Calculated properties

Ta$_{2}$O$_{5}$ (No. 65), W$_\text{Ta}$, W doping level: 12.5%
functional: DFT (PBEsol)
cell length a: 3.841 Å
b lattice parameter: 12.97 Å
cell parameter along the c axis: 3.856 Å
⟨d$_{NN}$⟩ (dopant site, 6-fold coordination): 1.950 Å
per-atom volume change ΔV/V$_{0}$: -0.575 %

MgZnO$_{2}$ (No. 166), In$_\text{Zn}$, biaxially strained by +1% in the (0001) plane ({111} in cubic notation), substituted fraction 1/7
functional: DFT (PBE)
cell length a: 3.072 Å
cell parameter along the c axis: 15.09 Å
⟨d$_{NN}$⟩ (dopant site, 6-fold coordination): 2.229 Å
per-atom volume change ΔV/V$_{0}$: 2.499 %